{"compound": "gallium arsenide", "system": "(As_Ga + Te_As) complex, charge 0, spin 1/2, about C3v symmetry, nucleus: As with 3 Ga at 2.44 to 2.45 Å and 1 As at 2.51 Å, 2.51 Å from the atom with the most spin, mean of 3 alike", "method": "r2SCAN on HSE06 geometries", "remark": "the isotropic part lacks core polarization; in a test radical the isotropic part was over 25% off the all-electron value", "⁷⁵As isotropic hyperfine coupling constant a_iso [MHz]": 126, "⁷⁵As anisotropic hyperfine constant b (A∥ = a + 2b) [MHz]": 32.3}